First-principles data

alpha-quartz O2Si (P3221), Zr_Si–Zr_Si center, μ_tot(q = 0) = 0 μB, μ_tot(q = -1) = 1 μB, q = -1 in a metastable atomic configuration by HSE06 + one-dimensional multiphonon theory (remark: the same atoms are lower as another defect; the pair isn't bound at some charges; one vibration describes it poorly; such values missed their lab check badly, and real capture can be far faster) -> direct nonradiative multiphonon electron capture cross section at T = 300 K, initial charge state 0 7.6e-18 cm², direct nonradiative multiphonon electron capture cross section at T = 150 K, initial charge state 0 5.2e-20 cm², direct nonradiative multiphonon electron capture cross section at T = 450 K, initial charge state 0 5.1e-17 cm², nonradiative electron capture coefficient at 300 K, direct multiphonon emission, for a center initially in charge state 0 1.3e-10 cm³/s, activation energy of the electron capture cross-section near 300 K, charge state 0 0.14 eV
rutile SnO2 (P42/mnm), Ni on Sn's site, net spin 1 μB at charge +1 and 0 μB at charge 0 by HSE06 + one-dimensional multiphonon theory (remark: such values missed their lab check badly, and real capture can be far faster) -> hole capture cross section by direct multiphonon emission at 300 K for the defect in charge state 0 1.4e-15 cm², hole capture cross section by direct multiphonon emission at 150 K for the defect in charge state 0 5.6e-16 cm², hole capture cross section by direct multiphonon emission at 450 K for the defect in charge state 0 2.4e-15 cm², hole capture coefficient C_p at 300 K by direct multiphonon capture, initial charge state 0 1.4e-08 cm³/s, thermal activation energy of σ_p near 300 K, hole capture by the defect in charge state 0 0.04 eV
Si-I, C_Si–Cr_i center, μ_tot(q = +1) = 5 μB, μ_tot(q = 0) = 4 μB, q = +1 in a metastable atomic configuration by HISS + one-dimensional multiphonon theory with HSE06 coupling (remark: the pair isn't bound at some charges; the carrier changes its orbital on the way; a lower electronic state isn't ruled out; from an extrapolated curve; such values missed their lab check badly, and real capture can be far faster) -> direct nonradiative multiphonon electron capture cross section at T = 300 K, initial charge state +1 2.2e-14 cm²
4H-CSi, Ge_Si–Mg_Si center, Si(h) and Si(k) sites, total magnetization 1 μ_B (q = -1) and 0 μ_B (q = -2) by DD-r2SCAN + one-dimensional multiphonon theory with HSE06 coupling (remark: the pair isn't bound at some charges; from an extrapolated curve; other routes probably dominate; such values missed their lab check badly, and real capture can be far faster) -> hole capture cross section by direct multiphonon emission at 300 K for the defect in charge state -2 4e-17 cm²